First-principles data

triclinic Br10 Ir1 Tb6 in P-1, #2; r2SCAN+rVV10; elastic modulus c45 3.7 GPa; elastic modulus c46 -1.7 GPa; elastic modulus c56 -0.6 GPa
Ca3SnN in Pm-3m; r2SCAN; elastic modulus c11 96.5 GPa; elastic modulus c12 38.7 GPa; elastic modulus c44 47.5 GPa
tetragonal O2 Sm2 Te1 in I4/mmm, #139; r2SCAN; elastic modulus c11 184 GPa; elastic modulus c12 44.7 GPa; elastic modulus c13 42.3 GPa; elastic modulus c33 127 GPa; elastic modulus c44 23.1 GPa; elastic modulus c66 59.4 GPa
monoclinic Pt4 Rh4 Ti1 in Cm, #8; r2SCAN; elastic modulus c44 160 GPa; elastic modulus c55 114 GPa; elastic modulus c66 152 GPa; elastic modulus c15 19.1 GPa; elastic modulus c25 8.4 GPa; elastic modulus c35 -34.1 GPa
tetragonal Al3 Fe2 in I4/mmm, #139; r2SCAN; elastic modulus c11 216 GPa; elastic modulus c12 77.8 GPa; elastic modulus c13 78.0 GPa; elastic modulus c33 212 GPa; elastic modulus c44 134 GPa; elastic modulus c66 124 GPa
monoclinic Al7 Bi4 Fe1 O18 in P2, #3; r2SCAN+U; elastic modulus c11 176 GPa; elastic modulus c12 60.5 GPa; elastic modulus c13 84.7 GPa; elastic modulus c22 248 GPa; elastic modulus c23 69.3 GPa; elastic modulus c33 200 GPa
BaPt4Bi12 in Im-3; r2SCAN+rVV10; elastic modulus c11 114 GPa; elastic modulus c12 56.0 GPa; elastic modulus c44 13.4 GPa
triclinic C16H18O6 in P-1, #2; r2SCAN+rVV10; elastic modulus c11 16.6 GPa; elastic modulus c12 8.5 GPa; elastic modulus c13 15.5 GPa; elastic modulus c22 23.8 GPa; elastic modulus c23 11.0 GPa; elastic modulus c33 22.2 GPa
orthorhombic Ni1 O4 Pd1 Sr1 in Imma, #74; r2SCAN+U (remark: elastically unstable); elastic modulus c11 150 GPa; elastic modulus c12 55.7 GPa; elastic modulus c13 141 GPa; elastic modulus c22 197 GPa; elastic modulus c23 123 GPa; elastic modulus c33 197 GPa
cubic Bi3 Ir1 in Im-3, #204; r2SCAN+rVV10; elastic modulus c11 174 GPa; elastic modulus c12 47.4 GPa; elastic modulus c44 39.6 GPa
orthorhombic Mo3 Ta3 W2 in Pmmm, #47; r2SCAN; elastic modulus c11 394 GPa; elastic modulus c12 218 GPa; elastic modulus c13 172 GPa; elastic modulus c22 388 GPa; elastic modulus c23 173 GPa; elastic modulus c33 435 GPa
triclinic C10H8F3LiN4O in P-1, #2; r2SCAN+rVV10; elastic modulus c11 21.1 GPa; elastic modulus c12 12.3 GPa; elastic modulus c13 11.2 GPa; elastic modulus c22 44.1 GPa; elastic modulus c23 10.0 GPa; elastic modulus c33 19.1 GPa